DFT results

formula  system  theory  remark  result
non-crystalline In–Ga–Zn oxide with [In]:[Ga]:[Zn] = 5:1:3  O atom (bonded to 2 In and 2 Zn; 3.04 Å from the defect) at an O vacancy (charge +2; the missing O was bonded to 3 In; nearest metals In at 2.3 Å, In at 2.6 Å, In at 2.6 Å, Zn at 2.9 Å and In at 2.9 Å)  DFT (r2SCAN)  not checked against measurements; a learned potential made the glass; without the cell's charged background, about 0.2 eV higher per unit of positive charge; with the core hole its sign may differ  initial-state O 1s core-level binding energy shift relative to the O average in the defect-free film 0.00 eV; initial-state oxygen 1s core-electron binding energy minus that of the same atom without the defect -0.03 eV
am-InGaZnO4  O atom (neighbours Zn at 2.09 Å (which has 3 O), In at 2.10 Å (6 O), In at 2.25 Å (5 O), In at 2.33 Å (6 O); 2.57 Å from the defect) at an O vacancy (charge 0; the missing O was bonded to 1 In, 1 Ga and 2 Zn; nearest metals Zn at 1.5 Å, Ga at 2.0 Å, Zn at 2.3 Å, In at 2.9 Å and Ga at 3.3 Å)  DFT (r2SCAN)  not checked against measurements; a learned potential made the glass; with the core hole its sign may differ  initial-state O 1s core-level binding energy shift relative to the O average in the defect-free film 0.30 eV; initial-state oxygen 1s core-electron binding energy minus that of the same atom without the defect 0.58 eV
amorphous oxide of In and Zn in the atomic ratio 1:1  O atom (bonded to 3 In; 2.89 Å from the defect) at interstitial H (charge -1; as a hydroxyl; nearest metals Zn at 2.0 Å, In at 2.4 Å, In at 2.7 Å, In at 2.7 Å and In at 3.0 Å)  DFT (r2SCAN)  not checked against measurements; a learned potential made the glass; metals trap two of the electrons, and in HSE06 such forms are almost never as stable as charge +1; without the cell's charged background, about 0.2 eV higher per unit of positive charge; with the core hole its sign may differ  initial-state O 1s core-level binding energy shift relative to the O average in the defect-free film -0.33 eV; initial-state oxygen 1s core-electron binding energy minus that of the same atom without the defect 0.11 eV
non-crystalline In–Ga–Zn oxide with [In]:[Ga]:[Zn] = 10:1:1  O atom (of a hydroxyl; neighbours In at 2.19 Å (which has 6 O), In at 2.19 Å (7 O), In at 2.40 Å (6 O); H at 0.971 Å; 0.97 Å from the defect) at interstitial H (charge -1; as a hydroxyl; nearest metals Ga at 2.4 Å, In at 2.4 Å, Zn at 2.6 Å, In at 2.8 Å and In at 3.1 Å)  DFT (r2SCAN)  not checked against measurements; a learned potential made the glass; metals trap two of the electrons, and in HSE06 such forms are almost never as stable as charge +1; includes a lasting rearrangement of the glass; without the cell's charged background, about 0.2 eV higher per unit of positive charge; with the core hole its sign may differ  initial-state O 1s core-level binding energy shift relative to the O average in the defect-free film 0.49 eV; initial-state oxygen 1s core-electron binding energy minus that of the same atom without the defect 0.62 eV
amorphous In-Ga-Zn oxide (In:Ga:Zn = 1:3:2)  O atom (bonded to 2 Ga and 1 Zn; 2.78 Å from the defect) at an O vacancy holding one H (charge +1; as H on metal; the missing O was bonded to 1 In and 2 Ga; nearest metals Ga at 1.8 Å, In at 2.1 Å, Ga at 2.8 Å, Ga at 3.2 Å and Ga at 3.2 Å)  DFT (r2SCAN)  not checked against measurements; a learned potential made the glass; without the cell's charged background, about 0.2 eV higher per unit of positive charge; with the core hole its sign may differ  initial-state O 1s core-level binding energy shift relative to the O average in the defect-free film -0.30 eV; initial-state oxygen 1s core-electron binding energy minus that of the same atom without the defect -0.02 eV
non-crystalline In–Ga–Zn oxide with [In]:[Ga]:[Zn] = 5:1:6  O atom (bonded to 2 In and 2 Zn; 3.01 Å from the defect) at interstitial H (charge -1; as H on metal; nearest metals In at 1.8 Å, Zn at 2.2 Å, Zn at 2.5 Å, Zn at 3.2 Å and In at 3.3 Å)  DFT (r2SCAN)  not checked against measurements; a learned potential made the glass; usually not the lowest form at this charge; without the cell's charged background, about 0.2 eV higher per unit of positive charge; with the core hole its sign may differ  initial-state O 1s core-level binding energy shift relative to the O average in the defect-free film -0.06 eV; initial-state oxygen 1s core-electron binding energy minus that of the same atom without the defect -0.21 eV
non-crystalline In–Ga–Zn oxide with [In]:[Ga]:[Zn] = 1:2:1  O atom (bonded to 1 In, 1 Ga and 2 Zn; 3.21 Å from the defect) at interstitial H (charge -1; as a hydroxyl; nearest metals Ga at 2.4 Å, In at 2.5 Å, Ga at 2.8 Å, Ga at 2.9 Å and In at 3.0 Å)  DFT (r2SCAN)  not checked against measurements; a learned potential made the glass; it may ionize in a larger cell; metals trap two of the electrons, and in HSE06 such forms are almost never as stable as charge +1; includes a lasting rearrangement of the glass; without the cell's charged background, about 0.2 eV higher per unit of positive charge; with the core hole its sign may differ  initial-state O 1s core-level binding energy shift relative to the O average in the defect-free film 0.19 eV; initial-state oxygen 1s core-electron binding energy minus that of the same atom without the defect 0.44 eV
non-crystalline In–Ga–Zn oxide with [In]:[Ga]:[Zn] = 2:1:1  O atom (bonded to 3 In; 3.97 Å from the defect) at interstitial H (charge -1; as a hydroxyl; nearest metals In at 2.5 Å, Zn at 2.5 Å, In at 2.6 Å, In at 2.6 Å and Zn at 2.7 Å)  DFT (r2SCAN)  not checked against measurements; a learned potential made the glass; metals trap two of the electrons, and in HSE06 such forms are almost never as stable as charge +1; without the cell's charged background, about 0.2 eV higher per unit of positive charge; with the core hole its sign may differ  initial-state O 1s core-level binding energy shift relative to the O average in the defect-free film -0.06 eV; initial-state oxygen 1s core-electron binding energy minus that of the same atom without the defect -0.13 eV
amorphous oxide of Ga and Zn in the atomic ratio 1:2  O atom (neighbours Ga at 1.87 Å (which has 4 O), Zn at 1.97 Å (4 O), Zn at 2.00 Å (4 O), Zn at 2.17 Å (4 O)), pristine, quenched model 1  DFT (r2SCAN)  not checked against measurements; a learned potential made the glass  initial-state O 1s core-level binding energy shift relative to the O average in the defect-free film 0.67 eV
non-crystalline In–Ga–Zn oxide with [In]:[Ga]:[Zn] = 2:2:1  O atom (bonded to 1 In and 2 Ga; to 2 In and 1 Ga without the defect; 3.07 Å from the defect) at interstitial H (charge -1; as a hydroxyl; nearest metals Ga at 2.5 Å, In at 2.7 Å, Ga at 3.2 Å, In at 3.2 Å and Ga at 3.5 Å)  DFT (r2SCAN)  not checked against measurements; a learned potential made the glass; it may ionize in a larger cell; metals trap two of the electrons, and in HSE06 such forms are almost never as stable as charge +1; includes a lasting rearrangement of the glass; without the cell's charged background, about 0.2 eV higher per unit of positive charge; with the core hole its sign may differ  initial-state O 1s core-level binding energy shift relative to the O average in the defect-free film 0.05 eV; initial-state oxygen 1s core-electron binding energy minus that of the same atom without the defect 0.46 eV
non-crystalline In–Ga–Zn oxide with [In]:[Ga]:[Zn] = 1:1:2  O atom (bonded to 1 Ga and 2 Zn; 2.77 Å from the defect) at interstitial H (charge -1; as H on metal; nearest metals Zn at 1.7 Å, Zn at 1.7 Å, Zn at 2.7 Å, In at 2.9 Å and Zn at 3.0 Å)  DFT (r2SCAN)  not checked against measurements; a learned potential made the glass; usually not the lowest form at this charge; without the cell's charged background, about 0.2 eV higher per unit of positive charge; with the core hole its sign may differ  initial-state O 1s core-level binding energy shift relative to the O average in the defect-free film -0.54 eV; initial-state oxygen 1s core-electron binding energy minus that of the same atom without the defect -0.18 eV
amorphous oxide of In and Ga in the atomic ratio 1:1  O atom (bonded to 1 In and 2 Ga; 3.32 Å from the defect) at an O vacancy (charge +2; the missing O was bonded to 3 In; nearest metals In at 1.9 Å, In at 2.3 Å, In at 2.4 Å, In at 3.1 Å and Ga at 3.2 Å)  DFT (r2SCAN)  not checked against measurements; a learned potential made the glass; without the cell's charged background, about 0.2 eV higher per unit of positive charge; with the core hole its sign may differ  initial-state O 1s core-level binding energy shift relative to the O average in the defect-free film 0.45 eV; initial-state oxygen 1s core-electron binding energy minus that of the same atom without the defect 0.50 eV